{"formula": "melt-quenched amorphous InGaZnO4 (quench rate 3 K/ps)", "case": "O atom (bonded to 2 In, 1 Ga and 1 Zn; 2.73 Å from the defect) at interstitial H (charge +1; as a hydroxyl; nearest metals Zn at 2.3 Å, Zn at 2.4 Å, Zn at 2.5 Å, Ga at 2.6 Å and In at 2.9 Å)", "xc": "LAK on r²SCAN geometries", "remark": "such values missed their lab check; a learned potential made the glass; includes a lasting rearrangement of the glass", "quadrupole coupling C_Q of ¹⁷O [MHz]": 3.00}
{"formula": "In-Ga-Zn oxide (amorphous, 5:1:6 metal atomic ratio)", "case": "O atom (bonded to 3 In and 1 Zn; 2.93 Å from the defect) at an O vacancy (charge +2; the missing O was bonded to 3 In; nearest metals In at 2.1 Å, In at 2.3 Å, In at 2.4 Å, In at 3.0 Å and In at 3.2 Å)", "xc": "HSE06 on r²SCAN geometries", "remark": "such values missed their lab check; a learned potential made the glass", "quadrupole coupling C_Q of ¹⁷O [MHz]": -2.15}
{"formula": "a-InZnO (In:Zn = 1:2)", "case": "O atom (bonded to 3 In and 1 Zn at 1.96 to 2.59 Å), undefected host, quenched structure no. 4", "xc": "r²SCAN with semicore states", "remark": "such values missed their lab check; a learned potential made the glass", "quadrupole coupling C_Q of ¹⁷O [MHz]": 2.38}
{"formula": "amorphous In-Ga-Zn oxide (In:Ga:Zn = 2:3:1)", "case": "O atom (bonded to 1 In, 1 Ga and 2 Zn; 3.85 Å from the defect) at interstitial H (charge -1; as a hydroxyl; nearest metals Ga at 2.1 Å, Ga at 2.3 Å, In at 2.4 Å, Zn at 2.7 Å and Zn at 3.2 Å)", "xc": "DFT (r2SCAN)", "remark": "such values missed their lab check; a learned potential made the glass; the structure isn't a minimum in HSE06; metals trap two of the electrons, and in HSE06 such forms are almost never as stable as charge +1", "quadrupole coupling C_Q of ¹⁷O [MHz]": -4.72, "field-gradient asymmetry η": 0.31}
{"formula": "a-InGaO (In:Ga = 1:1)", "case": "O atom (bonded to 3 Ga; 3.78 Å from the defect) at an O vacancy holding two H (charge +2; as one H on metal and a hydroxyl; the missing O was bonded to 3 In and 1 Ga; nearest metals In at 2.0 Å, In at 2.2 Å, Ga at 2.4 Å, In at 2.8 Å and In at 3.8 Å)", "xc": "HSE06 on r²SCAN geometries", "remark": "such values missed their lab check; a learned potential made the glass", "quadrupole coupling C_Q of ¹⁷O [MHz]": 5.49}
{"formula": "In-Ga-Zn oxide (amorphous, 3:2:1 metal atomic ratio)", "case": "O atom (bonded to 3 In and 1 Ga; 3.53 Å from the defect) at interstitial H (charge -1; as a hydroxyl; nearest metals In at 2.5 Å, In at 2.6 Å, Ga at 2.6 Å, In at 2.6 Å and In at 2.8 Å)", "xc": "HSE06 on r²SCAN geometries", "remark": "such values missed their lab check; a learned potential made the glass; it may ionize in a larger cell; metals trap two of the electrons, and in HSE06 such forms are almost never as stable as charge +1", "quadrupole coupling C_Q of ¹⁷O [MHz]": 1.64}
{"formula": "a-GaZnO (Ga:Zn = 5:1)", "case": "O atom (bonded to 2 Ga and 1 Zn at 1.81 to 1.94 Å) (the lower in coupling of 2 such), undefected host, quenched structure no. 5", "xc": "r²SCAN with semicore states", "remark": "such values missed their lab check; a learned potential made the glass; the sign means little, as η is near 1", "quadrupole coupling C_Q of ¹⁷O [MHz]": 4.87}
{"formula": "amorphous In-Ga-Zn oxide (In:Ga:Zn = 2:1:3)", "case": "O atom (bonded to 1 Ga and 2 Zn at 1.82 to 1.92 Å), defect-free, quenched sample 7", "xc": "r²SCAN with semicore states", "remark": "such values missed their lab check; a learned potential made the glass", "quadrupole coupling C_Q of ¹⁷O [MHz]": -3.16}